Simulation summary

Within PBEsol, Cu₅Sb in C2/m is found to have an average distance from the Sb site to its 12 nearest neighbors of 2.671 Å.